First-principles data

When the initial uptake of MoOF4 with no inhibitor on clean (111) surface of copper in comparison with amorphous SiO2 bearing 4.1 OH per square nanometer (P_prec = 10 Pa) is calculated with transition-state theory on r2SCAN+rVV10 (no better than guessing on published processes) (remark: this method missed its lab check on sticking probabilities; first steps on ideal surfaces, not a film's selectivity; one patch of a glass that a learned potential made; the limits are for a further step that takes 1 s or no time; the slab has a lower form; this approach missed its lab check on selectivity; uptake on Cu(111) may be too low), the lower bound on the base-10 logarithm of the uptake rate on Cu(111) relative to SiO2 at 250 °C is -9.2, the lower bound on the base-10 logarithm of the uptake rate on Cu(111) relative to SiO2 at 400 °C is -10.3, the lower bound on the base-10 logarithm of the uptake rate on Cu(111) relative to SiO2 at 550 °C is -10.5, the upper limit of log10(R_Cu(111)/R_SiO2) for uptake at 250 °C is 0.0, the upper limit of log10(R_Cu(111)/R_SiO2) for uptake at 400 °C is 0.3 and the upper limit of log10(R_Cu(111)/R_SiO2) for uptake at 550 °C is 0.6.